DFT results

crystal & symmetry & functional & result \\
\hline
Rb$_3$Tl$_3$AgCl$_8$ & #12 & r2SCAN+rVV10 shifted to the HSE06 gap & theoretical offset of the absorption onset above the band gap 0.03 eV; energy at which direct absorption first reaches 10 per micrometre 3.50 eV; 589 nm absorption coefficient due to k-conserving transitions 2.3 per μm; theoretical maximum power conversion efficiency of a 0.5 μm thick solar cell from direct absorption 16.2 % \\
RbIrSbO$_6$ & #149 & r2SCAN shifted to the HSE06 gap & theoretical offset of the absorption onset above the band gap 0.08 eV; energy at which direct absorption first reaches 10 per micrometre 2.05 eV; theoretical maximum power conversion efficiency of a 0.5 μm thick solar cell from direct absorption 25.1 % \\
monoclinic NaRhF₅ & C2/c & r2SCAN shifted to the HSE06 gap & theoretical offset of the absorption onset above the band gap 0.01 eV; energy at which direct absorption first reaches 10 per micrometre 3.81 eV; 589 nm absorption coefficient due to k-conserving transitions 0.00 per μm; theoretical maximum power conversion efficiency of a 0.5 μm thick solar cell from direct absorption 7.7 % \\
Li$_3$As & #194 & r2SCAN shifted to the HSE06 gap & theoretical offset of the absorption onset above the band gap 1.42 eV; energy at which direct absorption first reaches 10 per micrometre 2.80 eV; 589 nm absorption coefficient due to k-conserving transitions 0.00 per μm; theoretical maximum power conversion efficiency of a 0.5 μm thick solar cell from direct absorption 4.1 % \\
t-Se & - & r2SCAN+rVV10 shifted to the HSE06 gap & theoretical offset of the absorption onset above the band gap 0.16 eV; energy at which direct absorption first reaches 10 per micrometre 2.09 eV; 589 nm absorption coefficient due to k-conserving transitions 11 per μm; theoretical maximum power conversion efficiency of a 0.5 μm thick solar cell from direct absorption 24.9 % \\
C$_{16}$H$_8$O$_3$ & #2 & r2SCAN+rVV10 shifted to the HSE06 gap & theoretical offset of the absorption onset above the band gap 0.01 eV; energy at which direct absorption first reaches 10 per micrometre 2.79 eV; 589 nm absorption coefficient due to k-conserving transitions 0.00 per μm; theoretical maximum power conversion efficiency of a 0.5 μm thick solar cell from direct absorption 7.0 % \\
TcH$_2$Br$_6$ & #15 & r2SCAN+rVV10 shifted to the HSE06 gap & theoretical offset of the absorption onset above the band gap 0.04 eV; energy at which direct absorption first reaches 10 per micrometre 2.68 eV; 589 nm absorption coefficient due to k-conserving transitions 0.00 per μm; theoretical maximum power conversion efficiency of a 0.5 μm thick solar cell from direct absorption 13.0 % \\
Li$_2$PbUSe$_4$ & #10 & r2SCAN shifted to the HSE06 gap & theoretical offset of the absorption onset above the band gap 0.23 eV; energy at which direct absorption first reaches 10 per micrometre 2.48 eV; 589 nm absorption coefficient due to k-conserving transitions 1.5 per μm; theoretical maximum power conversion efficiency of a 0.5 μm thick solar cell from direct absorption 19.8 % \\
RbAg$_2$F$_5$ & #15 & r2SCAN shifted to the HSE06 gap & theoretical offset of the absorption onset above the band gap 0.00 eV; energy at which direct absorption first reaches 10 per micrometre 2.54 eV; 589 nm absorption coefficient due to k-conserving transitions 0.00 per μm; theoretical maximum power conversion efficiency of a 0.5 μm thick solar cell from direct absorption 11.8 % \\
C$_{11}$H$_{10}$O$_3$ & #4 & r2SCAN+rVV10 shifted to the HSE06 gap & theoretical offset of the absorption onset above the band gap 0.04 eV; energy at which direct absorption first reaches 10 per micrometre 2.79 eV; 589 nm absorption coefficient due to k-conserving transitions 0.00 per μm; theoretical maximum power conversion efficiency of a 0.5 μm thick solar cell from direct absorption 8.8 % \\
LaNbPt2Sn2 & Pmn21 & r2SCAN shifted to the HSE06 gap & theoretical offset of the absorption onset above the band gap 0.24 eV; energy at which direct absorption first reaches 10 per micrometre 1.54 eV; 589 nm absorption coefficient due to k-conserving transitions 65 per μm; theoretical maximum power conversion efficiency of a 0.5 μm thick solar cell from direct absorption 23.9 % \\
Cs$_2$FeVS$_4$ & #70 & r2SCAN+rVV10 shifted to the HSE06 gap & theoretical offset of the absorption onset above the band gap 0.98 eV; energy at which direct absorption first reaches 10 per micrometre 3.12 eV; 589 nm absorption coefficient due to k-conserving transitions 0.00 per μm; theoretical maximum power conversion efficiency of a 0.5 μm thick solar cell from direct absorption 5.6 % \\
Li$_2$Y$_2$PaSe$_6$ & #12 & r2SCAN+rVV10 shifted to the HSE06 gap & theoretical offset of the absorption onset above the band gap 0.09 eV; energy at which direct absorption first reaches 10 per micrometre 4.10 eV; 589 nm absorption coefficient due to k-conserving transitions 2.8 per μm; theoretical maximum power conversion efficiency of a 0.5 μm thick solar cell from direct absorption 20.8 % \\
Sr3MgOs2O9 & P-3m1 & r2SCAN shifted to the HSE06 gap & theoretical offset of the absorption onset above the band gap 0.21 eV; energy at which direct absorption first reaches 10 per micrometre 2.82 eV; 589 nm absorption coefficient due to k-conserving transitions 0.00 per μm; theoretical maximum power conversion efficiency of a 0.5 μm thick solar cell from direct absorption 9.2 % \\
Ba$_3$Fe$_2$TiO$_9$ & #186 & r2SCAN+U shifted to the HSE06 gap & theoretical offset of the absorption onset above the band gap 0.11 eV; energy at which direct absorption first reaches 10 per micrometre 2.19 eV; 589 nm absorption coefficient due to k-conserving transitions 2.0 per μm; theoretical maximum power conversion efficiency of a 0.5 μm thick solar cell from direct absorption 21.0 % \\
Sr$_2$LaAgTe$_4$ & #10 & r2SCAN+rVV10 shifted to the HSE06 gap & theoretical offset of the absorption onset above the band gap 1.09 eV; energy at which direct absorption first reaches 10 per micrometre 2.67 eV; 589 nm absorption coefficient due to k-conserving transitions 0.24 per μm; theoretical maximum power conversion efficiency of a 0.5 μm thick solar cell from direct absorption 9.0 % \\